amorphous InGaZnO4 of low density (5.24 g/cm³), Ga atom (bonded to 4 O; 3.63 Å from the defect) at an O vacancy holding one H (charge +1; as H on metal; the missing O was bonded to 2 In, 1 Ga and 1 Zn; nearest metals Ga at 1.8 Å, Zn at 2.0 Å, In at 2.5 Å, In at 3.1 Å and In at 3.7 Å) by DFT-r2SCAN (remark: not checked against measurements; a learned potential made the glass; without the cell's charged background, about 0.2 eV higher per unit of positive charge; with the core hole its sign may differ) -> initial-state Ga 1s core-level shift (CLS) from the mean Ga binding energy in the defect-free film 0.18 eV, initial-state contribution to the Ga 1s binding energy shift, referenced to the same atom with no defect present 0.18 eV